* ZrAu2 (I4/mmm): rev-vdW-DF2 D(E) averaged from about 0.2 eV below to about 0.2 eV above EF 0.555 states/eV per atom, Fermi velocity averaged over the Fermi surface 2.525 10⁵ m/s
* ZrPb2 intermetallic (Cmcm): HSE06 heat of formation -0.14 eV per atom
* MgCuAl intermetallic (Imma): r2SCAN+D3(BJ)-ATM D(E) averaged from about 0.2 eV below to about 0.2 eV above EF 0.205 states/eV per atom
* L12 TiAl3, [110] axis strained by +1%, remaining dimensions unchanged: HSE06 D(E) averaged from about 0.2 eV below to about 0.2 eV above EF 0.497 states/eV per atom, Fermi velocity averaged over the Fermi surface 5.807 10⁵ m/s, strain-induced change in total energy 0.992 meV per atom, σ_uniaxial (tensile > 0) 2.064 GPa
* Zr3AlC2N2 (P3m1): SG4 calculated Eg 0.00 eV
* InSBr (P3m1): HSE06+D3(BJ) calculated minimum vertical band gap 3.327 eV
* ScRhNiIn intermetallic (F-43m): vdW-DF-cx cell volume per atom 15.7 Å3/atom
* PdAu2Zn2 intermetallic (R-3m): vdW-DF-cx D(E) averaged from about 0.2 eV below to about 0.2 eV above EF 0.222 states/eV per atom
* Mg3HgS4 (P-43m): r2SCAN isotropic average of the lattice thermal conductivity tensor at 300 K 5.662 W m⁻¹ K⁻¹, mean κ_lat of the monoisotopic crystal at T = 300 K 5.791 W m⁻¹ K⁻¹
* ordered Ga0.2Al0.8P (R3m): PBEsol εs 10.9
* SnPbHf2O6 (R3m): TASK (remark: doubtful) directionally averaged hole effective mass (harmonic mean) 1.169 m_e
* KNaCdSnS4 (I-4): r2SCAN εs 8.9